According to r²SCAN, the Sc–Zr complex (Sc_Hf–Zr_Hf) in m-hafnia (charge -1) has a Bader atomic charge at a single O site (distance to defect centre: 0.6 Å) of -1.29 e, a Bader atomic charge at a single O site (distance to defect centre: 2.3 Å) of -1.29 e, a Bader atomic charge at a single O site (distance to defect centre: 2.4 Å) of -1.36 e, a Bader atomic charge at a single O site (distance to defect centre: 2.5 Å) of -1.29 e, an O QTAIM charge (single atom, 2.9 Å from the defect centre, lower-valued of 2 site types there) of -1.36 e and a Bader charge of one O atom 2.9 Å from the defect center (higher value of the 2 types at that distance) of -1.30 e.